Computed values

formula; symmetry; system; functional; vacuum work function [eV]
Nb4W5 (100); I4/mmm, tetragonal; 14.4 Å thin film; DFT-LDA; 3.65
V5Si (010); Cmmm, orthorhombic; 6.1 Å thin film; DFT (PBEsol); 5.17
In2Sn7 (0001); P-31m, trigonal; 8.6 Å thin film; vdW-DF-cx; 3.73
MgZr2Pt; -; (110) film, about 12 Å thick; r2SCAN meta-GGA; 3.88